According to a learned potential, on slabs that it relaxed and DFT didn't, C6 Ca2 Ga1 Ir1 in #187 has an area-weighted surface energy of the Wulff shape (MLIP-relaxed slabs, no DFT relaxation) of 1.06 J/m2, an area fraction of the dominant facet family in the Wulff shape (MLIP-relaxed slabs, no DFT relaxation) of 57 %, a flatness of the Wulff construction from slabs optimized with a machine-learned interatomic potential and not with DFT of 3.91, an equilibrium crystal shape (ECS) elongation from MLFF-relaxed slabs without DFT relaxation of 1 and a Wulff shape sphericity (MLIP-relaxed slabs, no DFT relaxation) of 0.70.
According to a learned potential, on slabs that it relaxed and DFT didn't, Ba1 Er2 O4 in #62 has an area-weighted surface energy of the Wulff shape (MLIP-relaxed slabs, no DFT relaxation) of 1.25 J/m2, an area fraction of the dominant facet family in the Wulff shape (MLIP-relaxed slabs, no DFT relaxation) of 31 %, a flatness of the Wulff construction from slabs optimized with a machine-learned interatomic potential and not with DFT of 1.1, an equilibrium crystal shape (ECS) elongation from MLFF-relaxed slabs without DFT relaxation of 1.01 and a Wulff shape sphericity (MLIP-relaxed slabs, no DFT relaxation) of 0.94.
At the a learned potential, on slabs that it relaxed and DFT didn't level, Nb1 P1 S1 in #71 shows an area-weighted surface energy of the Wulff shape (MLIP-relaxed slabs, no DFT relaxation) of 0.96 J/m2, an area fraction of the dominant facet family in the Wulff shape (MLIP-relaxed slabs, no DFT relaxation) of 56 %, a flatness of the Wulff construction from slabs optimized with a machine-learned interatomic potential and not with DFT of 1.56, an equilibrium crystal shape (ECS) elongation from MLFF-relaxed slabs without DFT relaxation of 1.11 and a Wulff shape sphericity (MLIP-relaxed slabs, no DFT relaxation) of 0.83.
According to a learned potential, on slabs that it relaxed and DFT didn't, Ca1 O1 Se1 Zn1 in #186 (face: (1 0 4)) has an area-weighted surface energy of the Wulff shape (MLIP-relaxed slabs, no DFT relaxation) of 0.80 J/m2, an area fraction of the dominant facet family in the Wulff shape (MLIP-relaxed slabs, no DFT relaxation) of 65 %, a flatness of the Wulff construction from slabs optimized with a machine-learned interatomic potential and not with DFT of 1, an equilibrium crystal shape (ECS) elongation from MLFF-relaxed slabs without DFT relaxation of 2.18, a Wulff shape sphericity (MLIP-relaxed slabs, no DFT relaxation) of 0.87 and an A({104})/A_total in the Wulff construction (slabs relaxed by MLIP only, not DFT) of 4 %.
At the a learned potential, on slabs that it relaxed and DFT didn't level, As1 Cl1 Na1 Zr1 in #123 (face: (0 0 1)) shows an area-weighted surface energy of the Wulff shape (MLIP-relaxed slabs, no DFT relaxation) of 0.52 J/m2, an area fraction of the dominant facet family in the Wulff shape (MLIP-relaxed slabs, no DFT relaxation) of 55 %, a flatness of the Wulff construction from slabs optimized with a machine-learned interatomic potential and not with DFT of 1.63, an equilibrium crystal shape (ECS) elongation from MLFF-relaxed slabs without DFT relaxation of 1, a Wulff shape sphericity (MLIP-relaxed slabs, no DFT relaxation) of 0.79 and an A({001})/A_total in the Wulff construction (slabs relaxed by MLIP only, not DFT) of 45 %.
According to a learned potential, on slabs that it relaxed and DFT didn't, Eu1 Pb1 Te2 in #123 (face: (0 0 1)) has an area-weighted surface energy of the Wulff shape (MLIP-relaxed slabs, no DFT relaxation) of 0.38 J/m2, an area fraction of the dominant facet family in the Wulff shape (MLIP-relaxed slabs, no DFT relaxation) of 65 %, a flatness of the Wulff construction from slabs optimized with a machine-learned interatomic potential and not with DFT of 1, an equilibrium crystal shape (ECS) elongation from MLFF-relaxed slabs without DFT relaxation of 1.05, a Wulff shape sphericity (MLIP-relaxed slabs, no DFT relaxation) of 0.82 and an A({001})/A_total in the Wulff construction (slabs relaxed by MLIP only, not DFT) of 31 %.
At the a learned potential, on slabs that it relaxed and DFT didn't level, Al3 C3 Sc1 in #194 shows an area-weighted surface energy of the Wulff shape (MLIP-relaxed slabs, no DFT relaxation) of 2.47 J/m2, an area fraction of the dominant facet family in the Wulff shape (MLIP-relaxed slabs, no DFT relaxation) of 64 %, a flatness of the Wulff construction from slabs optimized with a machine-learned interatomic potential and not with DFT of 1.04, an equilibrium crystal shape (ECS) elongation from MLFF-relaxed slabs without DFT relaxation of 1 and a Wulff shape sphericity (MLIP-relaxed slabs, no DFT relaxation) of 0.92.
At the a learned potential, on slabs that it relaxed and DFT didn't level, NdCuO2 in P63/mmc shows an area-weighted surface energy of the Wulff shape (MLIP-relaxed slabs, no DFT relaxation) of 0.97 J/m2, an area fraction of the dominant facet family in the Wulff shape (MLIP-relaxed slabs, no DFT relaxation) of 47 %, a flatness of the Wulff construction from slabs optimized with a machine-learned interatomic potential and not with DFT of 1, an equilibrium crystal shape (ECS) elongation from MLFF-relaxed slabs without DFT relaxation of 1.65 and a Wulff shape sphericity (MLIP-relaxed slabs, no DFT relaxation) of 0.90.
At the a learned potential, on slabs that it relaxed and DFT didn't level, Br1 Ca2 H3 in #164 (face: (0 0 1)) shows an area-weighted surface energy of the Wulff shape (MLIP-relaxed slabs, no DFT relaxation) of 0.52 J/m2, an area fraction of the dominant facet family in the Wulff shape (MLIP-relaxed slabs, no DFT relaxation) of 52 %, a flatness of the Wulff construction from slabs optimized with a machine-learned interatomic potential and not with DFT of 1, an equilibrium crystal shape (ECS) elongation from MLFF-relaxed slabs without DFT relaxation of 1.08, a Wulff shape sphericity (MLIP-relaxed slabs, no DFT relaxation) of 0.92 and an A({001})/A_total in the Wulff construction (slabs relaxed by MLIP only, not DFT) of 11 %.
At the a learned potential, on slabs that it relaxed and DFT didn't level, Ba1 Sb1 Y1 in #139 (face: (0 0 1)) shows an area-weighted surface energy of the Wulff shape (MLIP-relaxed slabs, no DFT relaxation) of 0.57 J/m2, an area fraction of the dominant facet family in the Wulff shape (MLIP-relaxed slabs, no DFT relaxation) of 47 %, a flatness of the Wulff construction from slabs optimized with a machine-learned interatomic potential and not with DFT of 2.06, an equilibrium crystal shape (ECS) elongation from MLFF-relaxed slabs without DFT relaxation of 1, a Wulff shape sphericity (MLIP-relaxed slabs, no DFT relaxation) of 0.84 and an A({001})/A_total in the Wulff construction (slabs relaxed by MLIP only, not DFT) of 47 %.
According to a learned potential, on slabs that it relaxed and DFT didn't, CuScS2 in P3m1 (face: (0 0 1)) has an area-weighted surface energy of the Wulff shape (MLIP-relaxed slabs, no DFT relaxation) of 0.72 J/m2, an area fraction of the dominant facet family in the Wulff shape (MLIP-relaxed slabs, no DFT relaxation) of 57 %, a flatness of the Wulff construction from slabs optimized with a machine-learned interatomic potential and not with DFT of 1.15, an equilibrium crystal shape (ECS) elongation from MLFF-relaxed slabs without DFT relaxation of 1, a Wulff shape sphericity (MLIP-relaxed slabs, no DFT relaxation) of 0.89 and an A({001})/A_total in the Wulff construction (slabs relaxed by MLIP only, not DFT) of 4 %.
According to a learned potential, on slabs that it relaxed and DFT didn't, Th3P4-type hafnium(IV) nitride has an area-weighted surface energy of the Wulff shape (MLIP-relaxed slabs, no DFT relaxation) of 2.60 J/m2, an area fraction of the dominant facet family in the Wulff shape (MLIP-relaxed slabs, no DFT relaxation) of 79 %, a flatness of the Wulff construction from slabs optimized with a machine-learned interatomic potential and not with DFT of 1, an equilibrium crystal shape (ECS) elongation from MLFF-relaxed slabs without DFT relaxation of 1 and a Wulff shape sphericity (MLIP-relaxed slabs, no DFT relaxation) of 0.98.